Calculated properties

Q: What does DD-PBE0 on HSE06 geometries give for Hf at the La position next to Sr at the La position in hexagonal lanthanum sesquioxide (charge +1, spin 1/2, about C1 symmetry, nucleus: La with 7 O at 2.34 to 2.77 Å, 2.67 Å from the atom with the most spin) (remark: a lower, rearranged state exists)?
A: The net spin within the atom's Voronoi cell is -0.004 electrons.

Task: estimate the r2SCAN on HSE06 geometries result for vanadium at the Si position next to a C monovacancy in 4H-carborundum (4H polytype, charge +1, spin 1, on the hexagonal site of C and the hexagonal site of Si, about C3v symmetry, nucleus: Si with 3 C at 1.86 Å, 2.95 Å from the atom with the most spin, mean of 3 alike).
Answer: net spin within the atom's Voronoi cell 0.056 electrons